Calculated properties

| Crystal | Symmetry | Theory | Result |
|---|---|---|---|
| Sc₂AgGe₂ | P4/mbm | DFT (r2SCAN) | real part of the dielectric constant at a wavelength of 633 nm 4.5; imaginary relative permittivity (2nk) at 633 nm 16 |
| Y₅Si₂B₈ | P4/mbm | DFT (r2SCAN) | mean net atomic charge of Y from Bader analysis 1.67 e; mean net atomic charge of Si from Bader analysis -1.67 e; mean net atomic charge of B from Bader analysis -0.62 e |
| Zn2PdCl8 | C2/m | r2SCAN + SOC | hole-band spin splitting 0.00 meV; linear-in-k valence-band spin-splitting parameter 0.00 eV Å; conduction-band spin splitting Δc 0.00 meV; SOC-induced spin-splitting parameter α (conduction band) 0.00 eV Å |
| BaMnSn₂Se₄ | Cmcm | hybrid DFT (HSE06) | computed band-gap energy 0.93 eV |
| NaSc₃(H₂PO₃)₆(HPO₃)₂ | P1̄ | DFT (r2SCAN) | 11 component of the elastic stiffness tensor in Voigt notation 30.7 GPa; 12 component of the elastic stiffness tensor in Voigt notation 21.1 GPa; 13 component of the elastic stiffness tensor in Voigt notation 22.5 GPa; 22 component of the elastic stiffness tensor in Voigt notation 93.0 GPa; 23 component of the elastic stiffness tensor in Voigt notation 15.4 GPa; 33 component of the elastic stiffness tensor in Voigt notation 83.4 GPa |
| SrBiNpO₆ | P3̄1c | DFT (r2SCAN) | mean net atomic charge of Sr from Bader analysis 1.70 e; mean net atomic charge of Bi from Bader analysis 2.00 e; mean net atomic charge of Np from Bader analysis 2.88 e; mean net atomic charge of O from Bader analysis -1.10 e |
| Zr2Sb2S7 | Imm2 | r2SCAN+rVV10 | mean net atomic charge of Zr from Bader analysis 2.12 e; mean net atomic charge of Sb from Bader analysis 1.22 e; mean net atomic charge of S from Bader analysis -0.95 e |
| Ag₂SnSe₃ | Imm2 | r2SCAN+rVV10 | mean net atomic charge of Ag from Bader analysis 0.33 e; mean net atomic charge of Sn from Bader analysis 1.23 e; mean net atomic charge of Se from Bader analysis -0.63 e |
| Zr₂Ti₂BiSb | I4mm | DFT (r2SCAN) | N(EF) with SOC 0.44 per eV per atom |
| Pd₆Pt₂Al | P4₂/mnm | DFT (r2SCAN) | Pd 4d contribution to N(EF) in states per eV per Pd atom 1.12; Pt 5d contribution to N(EF) in states per eV per Pt atom 1.34; Al 3p contribution to N(EF) in states per eV per Al atom 0.16 |
| BaFeIrAs₂ | I4̄m2 | DFT (r2SCAN) | 4s-projected electron count per As site in the occupied bands 1.7; band center ε_4s − EF of occupied As states -11.89 eV; 4p-projected electron count per As site in the occupied bands 4.0; band center ε_4p − EF of occupied As states -4.14 eV |
| K3SiSe3 | C2/m | r2SCAN+rVV10 | avg. Bader vol. (K) 22.6 Å³; avg. Bader vol. (Si) 11.2 Å³; avg. Bader vol. (Se) 43.7 Å³ |
| Sc₂NiAl₄Si₂ | I4/mmm | DFT (r2SCAN) | unscreened Drude plasma frequency ħω_p 3.68 eV; minimum unscreened ħω_p over polarizations 1.89 eV; lowest-energy plasmon 16.47 eV; solar absorptance αs (opaque) 48 %; T_lum (film thickness 10 nm) 24 %; hyperbolic bandwidth 0.22 eV |
| NiMn₂Fe₃(PO₄)₆ | P1 | r2SCAN+U | avg. Bader vol. (Ni) 8.0 Å³; avg. Bader vol. (Mn) 9.2 Å³; avg. Bader vol. (Fe) 7.6 Å³; avg. Bader vol. (P) 2.8 Å³; avg. Bader vol. (O) 14.9 Å³ |
| YInTeO6 | P312 | DFT (r2SCAN) | slope of Eg versus pressure 42.5 meV/GPa; computed band gap volume deformation potential -6.07 eV; computed change in the smallest direct energy gap per unit volumetric strain -6.74 eV; bulk modulus under hydrostatic loading 143 GPa |
| PdInBi₃ | C2/m | r2SCAN+rVV10 | shortest Pd–In distance 2.70 angstrom; shortest Pd–Bi distance 2.85 angstrom |